* ZrMoHfTaC2N2 (C2/m, monoclinic): r²SCAN+rVV10 (remark: doubtful: it includes the strain energy of another functional's geometry) energy of mixing from Zr2HfTaC2N2 and Mo2HfTaC2N2 in the C2/m structure -43.12 meV/atom